Calculated properties

| Crystal | Space group | Theory | Remark | Formation energy referenced to the Pmmm phases of Sc4BiS3 and Sc4BiTe3 [meV atom⁻¹] |
|---|---|---|---|---|
| orthorhombic Sc4BiTeS2 | Pmmm, No. 47 | OFR2 | doubtful: it includes the strain energy of another functional's geometry | 116.1 |